crystal; space group; system; functional; remark; result
Al3B3P4As2; P3m1; neutral B vacancy (next to 4 P), 48-atom cell, from the pure elements; PBEsol; doubtful; formation enthalpy 1.64 eV
SnNi2; P6_3/mmc; Al at the Ni position (11-fold site), 1-in-24 replacement; r2SCAN; -; "lattice parameter along the a axis 4.267 Å; c 5.255 Å; average nearest-neighbor distance at the 11-coordinate dopant site 2.650 Å; change in cell volume per atom 1.604 %"
rock-salt YSe(001) surface; Fm-3m; film thickness 5.7 Å; r2SCAN; -; "average nearest-neighbour interatomic distance 2.883 Å; extent of the slab's atomic coordinates along the surface normal 3.471 Å; minimum distance between any two atoms 2.883 Å"
TiVCN; R3m; O at the N position (next to 6 Ti), 1-in-8 replacement; r2SCAN; -; "lattice parameter along the a axis 2.969 Å; c 29.10 Å; average nearest-neighbor distance at the 6-coordinate dopant site 2.192 Å; change in cell volume per atom 0.242 %"
AlInTe3(010) surface; P2_1/c; film thickness 12.2 Å; r2SCAN; -; electron affinity (EA) 4.60 eV
GaCrSe3; Cmc2_1; two-dimensional crystal, 1L; HSE06; doubtful: the run may have ended in a false, metastable or unconverged electronic or spin state; maximum spin magnetic moment on a single atom 3.197 Bohr magnetons
SnTi2TaS8; C2/m; neutral S monovacancy (site 2 of 4), 24-atom simulation cell; rev-vdW-DF2; -; near-Fermi-level density of states (DOS, window half-width ≈ 0.4 eV) 0.564 states/eV per atom
ZnAg6Ca2(0001) surface; P-3m1; film thickness 12.1 Å; HSE12s; -; vacuum work function 3.96 eV
TiS2; P6_3mc; two-dimensional crystal, 1L; MACE-MPA-0 (machine-learned potential); doubtful: it includes the strain energy of another functional's geometry; E_form -1.28 eV atom⁻¹
ZnAuMgBa(11-20) surface; R3m; film thickness 7.0 Å; HSE06; doubtful; near-Fermi-level density of states (DOS, window half-width ≈ 0.2 eV) 0.467 states/eV per atom
cubic Ca2Sn; Fm-3m; Si substituting for Sn, 1 in 8; r2SCAN; -; "lattice parameter along the a axis 7.497 Å; average nearest-neighbor distance at the 8-coordinate dopant site 3.180 Å; change in cell volume per atom -1.855 %"
double perovskite OsCoSr2O6; I4/m; neutral Co-on-Os antisite defect, 40-atom simulation cell; BEEF-vdW; -; "near-Fermi-level density of states (DOS, window half-width ≈ 0.4 eV) 0.643 states/eV per atom; spin polarization near the Fermi level -10.14 %; net spin magnetization integrated over the cell 18 Bohr magnetons; maximum spin magnetic moment on a single atom 2.575 Bohr magnetons"